First-principles data

- CH$_3$NH$_2$ on a C54 TiSi$_2$(131) surface terminated by both Si and Ti atoms (indexed with a < b < c): rev-vdW-DF2 nearest surface Ti distance from adsorbate N 2.22 Å, d_C–H of the adsorbed species 1.10 Å, d_C–N of the adsorbed species 1.49 Å, d_N–H of the adsorbed species 1.03 Å
- Hf(NMe2)4 adsorbed on TiN(111), with a full layer of O in the places of the next N, coverage 0.68 per nm², intact: r²SCAN+rVV10 (remark: an idealized termination; a bond of the surface opens) minimum N-Ti distance between adsorbate N and surface Ti 2.04 Å, largest change in Hf-N bond length on adsorption 0.209 Å, largest change in C-N bond length on adsorption 0.045 Å, largest change in C-H bond length on adsorption -0.010 Å
- N$_2$H$_4$ on pristine rutile-type TiO$_2$(110), coverage 0.87 per nm², intact: r²SCAN+rVV10 minimum N-Ti distance between adsorbate N and surface Ti 2.35 Å, shortest H···O hydrogen-bond distance (adsorbate N-H donor) 2.29 Å, largest adsorption-induced change in N-N bond length 0.019 Å, largest change in N-H bond length on adsorption 0.012 Å
- SiH(NMe2)3 adsorbed on bare Ti(0001), coverage 0.84 per nm², intact: r²SCAN+rVV10 (remark: the slab's magnetism is unchecked; the slab's magnetism is probably much exaggerated; at best metastable, as a reacted form is lower in r2SCAN+rVV10) minimum N-Ti distance between adsorbate N and surface Ti 2.36 Å, largest change in Si-N bond length on adsorption 0.081 Å, largest change in C-N bond length on adsorption 0.045 Å
- nitrogen adatom on the (0001) face of Ti$_5$Si$_3$ with both silicon and titanium in the terminating layer: rev-vdW-DF2 (remark: the program warned about an electronic state) nearest surface Ti distance from adsorbate N 1.90 Å